Relaxed structures from a DFT study of the aqueous cleavage of the Ge-N bond of GeF3-NH2 (a cluster model of the oxidised surface of a nitride of Ge) by acid hydrolysis with H3O⁺; 3 further explicit waters

They can include metastable forms and fragments. Learned potentials proposed many of the starting structures.

The reactants' complex (3 F, 1 Ge, 11 H, 1 N and 4 O atoms, charge +1, singlet), relaxed in B3LYP-D4 in a continuum of water:
20
pbc="F F F"
F 0.928 -1.122 -1.611
Ge 1.016 0.601 -1.848
F -0.64 1.12 -2.016
F 1.632 0.763 -3.467
N 1.835 1.428 -0.479
O 0.453 -2.407 0.927
O -2.75 -0.096 -0.448
O 0.161 1.515 1.835
O -1.252 -0.59 1.594
H 2.036 2.41 -0.701
H 2.715 0.959 -0.236
H -0.682 0.262 1.728
H 0.085 -3.303 0.866
H 0.715 -2.175 0.018
H -2.168 0.291 -1.126
H -3.123 -0.894 -0.858
H 0.723 1.507 2.625
H 0.782 1.498 1.064
H -1.859 -0.425 0.788
H -0.607 -1.342 1.343

The products' complex (3 F, 1 Ge, 11 H, 1 N and 4 O atoms, charge +1, singlet), relaxed in B3LYP-D4 in a continuum of water:
20
pbc="F F F"
F -3.185 -1.021 -0.451
Ge -1.42 -0.871 -0.898
F -1.54 -2.36 -1.852
F 0.366 -0.783 -1.352
N 2.391 -1.294 0.437
O 0.431 1.121 1.525
O -1.65 0.717 -1.702
O -0.904 -0.981 0.832
O -0.072 2.536 -0.432
H 2.445 -0.49 1.074
H 2.172 -2.138 0.98
H -0.099 0.266 1.342
H 3.296 -1.419 -0.033
H 0.241 1.78 0.681
H 0.072 1.531 2.332
H -2.584 0.984 -1.675
H -1.673 -1.122 1.411
H 1.639 -1.125 -0.266
H 0.721 2.718 -0.963
H -0.648 1.95 -0.99

An intermediate (3 F, 1 Ge, 11 H, 1 N and 4 O atoms, charge +1, singlet), relaxed in B3LYP-D4 in a continuum of water:
20
pbc="F F F"
F 0.219 -1.492 2.31
Ge 0.603 -0.25 1.066
F 0.849 1.042 2.3
F 0.342 -1.386 -0.306
N 2.535 -0.716 1.125
O -2.583 -0.277 -1.198
O -1.3 0.261 0.998
O 0.946 1.113 -0.291
O -0.467 1.057 -2.379
H 2.687 -1.695 0.854
H 2.919 -0.593 2.068
H 3.088 -0.132 0.487
H -2.699 -1.221 -1.394
H -3.471 0.114 -1.256
H -1.824 0.007 0.164
H -1.818 -0.029 1.77
H 0.378 1.084 -1.17
H 0.92 2.022 0.056
H -0.055 0.542 -3.091
H -1.27 0.55 -2.113

The reactants' complex (3 F, 1 Ge, 11 H, 1 N and 4 O atoms, charge +1, singlet), relaxed in B3LYP-D4 in a continuum of water:
20
pbc="F F F"
F -2.956 -0.676 1.005
Ge -2.424 0.865 0.452
F -2.753 0.973 -1.234
F -3.359 2.069 1.255
N -0.606 1.107 0.785
O 0.869 0.869 -1.461
O 2.858 -0.014 0.159
O -0.479 -1.603 -1.18
O 0.619 -1.265 1.284
H -0.436 1.921 1.395
H -0.073 1.222 -0.136
H -0.187 0.231 1.221
H 1.725 0.622 -1.023
H 1.073 1.549 -2.12
H 2.213 -0.559 0.661
H 3.506 -0.645 -0.191
H -0.03 -0.803 -1.525
H -0.237 -2.317 -1.79
H 0.227 -1.638 0.454
H 0.451 -1.906 1.991

The products' complex (3 F, 1 Ge, 11 H, 1 N and 4 O atoms, charge +1, singlet), relaxed in B3LYP-D4 in a continuum of water:
20
pbc="F F F"
F -1.512 1.957 -2.204
Ge -0.691 0.428 -1.701
F 0.676 0.718 -2.839
F -1.569 -0.618 -2.871
N -0.539 -0.393 2.158
O 0.535 1.491 -0.424
O -1.787 0.144 -0.268
O 2.016 -0.949 0.878
O 0.335 -1.18 -1.116
H -0.546 0.416 2.789
H 0.437 -0.615 1.888
H -0.959 -1.197 2.636
H 1.139 2.111 -0.871
H 0.07 1.995 0.267
H -2.504 0.797 -0.255
H -1.079 -0.169 1.283
H 2.547 -1.742 1.057
H 2.651 -0.217 0.81
H -0.242 -1.912 -0.834
H 1.023 -1.063 -0.383

An intermediate (3 F, 1 Ge, 11 H, 1 N and 4 O atoms, charge +1, singlet), relaxed in B3LYP-D4 in a continuum of water:
20
pbc="F F F"
F 2.62 -1.732 -1.403
Ge 1.683 -0.535 -0.513
F 0.924 0.671 -1.571
F 3.116 0.525 -0.272
N 1.174 -0.619 1.248
O 0.115 -1.744 -0.943
O -2.28 -0.826 -0.267
O -1.038 0.823 1.391
O -0.43 2.771 -0.152
H 0.886 -1.562 1.521
H 1.924 -0.309 1.871
H 0.153 2.302 -0.779
H -0.81 -1.408 -0.734
H 0.099 -2.092 -1.852
H -1.641 0.255 0.822
H -2.786 -0.416 -0.988
H -0.826 1.66 0.828
H -0.145 0.284 1.421
H 0.126 3.453 0.257
H -2.866 -1.501 0.114

An intermediate (3 F, 1 Ge, 11 H, 1 N and 4 O atoms, charge +1, singlet), relaxed in B3LYP-D4 in a continuum of water:
20
pbc="F F F"
F -0.788 -1.906 -0.971
Ge -1.489 -0.279 -0.634
F -2.129 1.373 -0.319
F -2.793 -0.584 -1.776
N -1.66 -0.762 1.223
O 0.668 2.889 -0.912
O 0.097 0.462 -1.197
O 0.984 -0.982 2.024
O 2.19 -0.854 -0.553
H -2.166 -0.054 1.769
H -2.146 -1.663 1.329
H 1.481 -1.012 1.178
H 0.476 3.213 -0.016
H 0.157 3.465 -1.504
H 0.952 -0.078 -1.009
H 0.282 1.487 -1.06
H -0.684 -0.875 1.622
H 1.213 -1.806 2.482
H 3.019 -0.353 -0.634
H 2.335 -1.681 -1.042

An intermediate (3 F, 1 Ge, 11 H, 1 N and 4 O atoms, charge +1, singlet), relaxed in B3LYP-D4 in a continuum of water:
20
pbc="F F F"
F -1.483 0.066 0.362
Ge 0.058 0.854 -0.151
F 0.409 -0.353 -1.473
F 1.498 1.889 -0.524
N -0.987 1.922 -1.482
O -0.036 -2.992 -0.987
O -0.446 2.342 1.193
O 0.601 -2.509 1.409
O 0.962 -0.062 1.174
H -1.399 2.761 -1.061
H -1.755 1.366 -1.876
H 0.119 -2.088 -1.338
H -0.882 2.027 2.005
H 0.591 -3.568 -1.453
H -0.392 2.225 -2.26
H 0.305 2.895 1.478
H 0.324 -2.801 0.446
H -0.152 -2.674 2.004
H 0.758 -1.457 1.35
H 1.908 0.157 1.183
